DFT results

| formula | symmetry | case | theory | remark | result | experimental value |
|---|---|---|---|---|---|---|
| Br3 Cs1 In1 | Imm2, orthorhombic | - | DFT (PBEsol) | - | min. optical phonon freq. at Γ (imag. as negative) 24.21 cm^-1; ε_∞ (isotropic average) 3.086; static refractive index n(0) averaged over directions 1.757 | - |
| Cd3 Se7 Zn4 | R3m, rhombohedral | biaxial ε_∥ = -1%, (0001) plane | Stillinger-Weber (force field) | - | min. optical phonon freq. at Γ (imag. as negative) 27.50 cm^-1 | - |
| Al1 Cu1 Y2 | P4/mmm, tetragonal | - | PET-OMAD-S (machine-learned potential) | - | min. optical phonon freq. at Γ (imag. as negative) 107.9 cm^-1 | - |
| Ta2PdSi2 | Immm | on the lattice of Zr2PdSi2 | DFT (PBEsol) | - | min. optical phonon freq. at Γ (imag. as negative) 42.46 cm^-1 | - |
| YHBr2 | P63/mmc | - | vdW-DF-C09 | - | min. optical phonon freq. at Γ (imag. as negative) 23.98 cm^-1 | - |
| F6 Ge1 Li1 Tl1 | P312, trigonal | - | hybrid DFT (HSE06) | - | min. optical phonon freq. at Γ (imag. as negative) 45.90 cm^-1 | - |
| Ta1 W3 | Immm, orthorhombic | +2% equibiaxial strain in (001), other strain components zero | hybrid DFT (HSE06) | - | min. optical phonon freq. at Γ (imag. as negative) 150.7 cm^-1 | - |
| rock-salt CdS | Fm-3m | +1% biaxial strain in the (110) plane | hybrid DFT (HSE06) | - | min. optical phonon freq. at Γ (imag. as negative) 103.8 cm^-1 | - |
| Al1 Cu1 Sc4 Te8 | P-42m, tetragonal | - | DFT (r2SCAN) | - | min. optical phonon freq. at Γ (imag. as negative) 22.09 cm^-1 | - |
| InAl3N3As | R3m | -0.75% biaxial strain in the (0001) plane | DFT (PBEsol) | - | min. optical phonon freq. at Γ (imag. as negative) 67.35 cm^-1 | - |
| ZnCdSn2P2As2 | C2 | +3% uniaxial strain along [001] | DFT (PBEsol) | - | min. optical phonon freq. at Γ (imag. as negative) 56.89 cm^-1 | - |
| Cu4 Li1 Sc1 | F-43m, cubic | - | DFT (r2SCAN) | - | min. optical phonon freq. at Γ (imag. as negative) 116.2 cm^-1 | - |
| MgMoN2 | P63/mmc | +3% biaxial strain in the (10-10) plane | r2SCAN+D3(BJ) | - | min. optical phonon freq. at Γ (imag. as negative) 108.6 cm^-1; ε_∞ (isotropic average) 11.22; static refractive index n(0) averaged over directions 3.350 | - |
| Sn1 Ti3 Zn2 | P4/mmm, tetragonal | constrained to the Ti3Zn2Ga lattice | hybrid DFT (HSE06) | - | min. optical phonon freq. at Γ (imag. as negative) 95.57 cm^-1 | - |
| ordered Sc0.25In0.25Al0.5N | R-3m, rhombohedral | pressure: 7.5 GPa | DFT (PBEsol) | - | min. optical phonon freq. at Γ (imag. as negative) 123.6 cm^-1; basal-plane (⊥ c) lattice thermal conductivity at T = 300 K 19.02 W/mK | - |
| 3R-gallium selenide | - | under +3% shear between [11-20] and [1-100] | DFT-LDA | - | min. optical phonon freq. at Γ (imag. as negative) 55.76 cm^-1 | - |
| Ba2AuAs | Fm-3m | - | DFT (PBEsol) | - | min. optical phonon freq. at Γ (imag. as negative) 56.82 cm^-1 | - |
| Br5 Fr1 K4 | Immm, orthorhombic | - | PET-MAD-S 1.6+D3(BJ) (machine-learned potential) | - | min. optical phonon freq. at Γ (imag. as negative) 23.32 cm^-1 | - |
| Ba1 Sb1 Si1 | P-6m2, hexagonal | - | DFT (PBEsol) | - | min. optical phonon freq. at Γ (imag. as negative) 78.62 cm^-1 | - |
| K2NiF4-type Ca2SiO4 | I4/mmm | -1% biaxial strain in the (100) plane | DFT (r2SCAN) | - | min. optical phonon freq. at Γ (imag. as negative) 206.0 cm^-1; ε_∞ (isotropic average) 3.500; static refractive index n(0) averaged over directions 1.871 | unstrained Ca2SiO4 (larnite): refractive index 1.715 (at 589 nm, single tabulated value) |
| Bi2 Ga2 O7 Sr1 | R32, rhombohedral | - | DFT (r2SCAN) | - | min. optical phonon freq. at Γ (imag. as negative) -55.72 cm^-1; ε_∞ (isotropic average) 3.586; static refractive index n(0) averaged over directions 1.894; birefringence n_∥ − n_⊥ relative to the optic axis -0.165 | - |
| La1 Lu1 O8 V2 | I-4m2, tetragonal | biaxial ε_∥ = +0.5%, (001) plane | DFT (PBEsol) | - | min. optical phonon freq. at Γ (imag. as negative) 81.68 cm^-1; ε_∞ (isotropic average) 4.360; static refractive index n(0) averaged over directions 2.088; birefringence n_∥ − n_⊥ relative to the optic axis 0.213 | - |
| Au1 In1 Pd1 | R-3m, rhombohedral | - | DFT (PBEsol) | - | min. optical phonon freq. at Γ (imag. as negative) 30.91 cm^-1 | - |
| ordered Cd0.25Zn0.75Se0.25Te0.75 | R3m, rhombohedral | - | PET-OMAD-S (machine-learned potential) | - | min. optical phonon freq. at Γ (imag. as negative) 29.72 cm^-1 | - |
| TaIr2Cu | I4/mmm | -1.6% biaxial strain in the (001) plane | DFT (r2SCAN) | - | min. optical phonon freq. at Γ (imag. as negative) 133.8 cm^-1 | - |
| Au1 N1 O3 | R-3c, rhombohedral | - | DFT (PBEsol) | - | min. optical phonon freq. at Γ (imag. as negative) -71.44 cm^-1 | - |
| V2SiO5 | I41/amd | -4.5% uniaxial strain along [001] | DFT (PBEsol) | - | min. optical phonon freq. at Γ (imag. as negative) 97.20 cm^-1 | - |
| Ba1 Cu3 O5 Sr1 | Amm2, orthorhombic | biaxial ε_∥ = -2%, (001) plane | MACE-MPA-0 (machine-learned potential) | - | min. optical phonon freq. at Γ (imag. as negative) 48.81 cm^-1 | - |
| Sn5Si3 | P-43m | - | GFN1-xTB (tight binding) | - | min. optical phonon freq. at Γ (imag. as negative) -25.48 cm^-1 | - |
| Al1 Co2 Ni1 | P4/mmm, tetragonal | pressure: 3 GPa | DFT (r2SCAN) | - | min. optical phonon freq. at Γ (imag. as negative) 187.8 cm^-1 | - |
| Cl1 N2 Sr2 | C2/c, monoclinic | - | DFT (PBEsol) | - | min. optical phonon freq. at Γ (imag. as negative) 80.27 cm^-1 | - |
| Fe1 O3 Sb1 | Pm, monoclinic | - | DFT (r2SCAN) | not the ground state | min. optical phonon freq. at Γ (imag. as negative) -123.0 cm^-1 | - |